Calculated properties

Formula & Space group & Theory & Result \\
\hline
Mn$_2$WGa & Fm$\bar{3}$m, #225 & r2SCAN & interband ε2 (0.5 eV) 19; interband ε2 (0.75 eV) 22; interband ε2 (1 eV) 23; interband ε2 (1.25 eV) 23; interband ε2 (1.5 eV) 20; interband ε2 (2 eV) 18 \\
LiPbF$_3$ & R3c, #161 & r2SCAN shifted to the HSE06 gap & refractive index at long wavelengths 1.79; electronic permittivity 3.20; refractive index at 589 nm 1.82; birefringence at long wavelengths 0.001; birefringence at 589 nm 0.001; Abbe number 38 \\